Computed values

Compound; Case; Method; Remark; Result
gas-phase dissociative electron attachment e⁻ + CoCl2(OMe2) → CoCl(OMe2) + Cl⁻; -; PBE0-D3(BJ)//ωB97X-D3(BJ); not checked against measurements; reaction threshold energy from thermochemistry at 0 K 0.35 eV
gallium(III) nitride; complex of F incorporated on the N sublattice and F incorporated on the N sublattice, charge +2, C1 symmetry, local vibrational mode: the highest of 2, in a phonon gap; PBEsol at r²SCAN's lattice; its lab check passed, but had no case like this; harmonic wavenumber ν̃ 363 cm-1